DFT results

When MgSc2Se4 spinel is calculated with r²SCAN, the density is 4.09 g/cm³, the energy above competing phases is -6 meV/atom and the cohesive energy is 4.67 eV/atom.
We ran r²SCAN on KSrOsTcO6 in F-43m, #216 and found that its density is 6.99 g/cm³ and its cohesive energy is 5.35 eV/atom.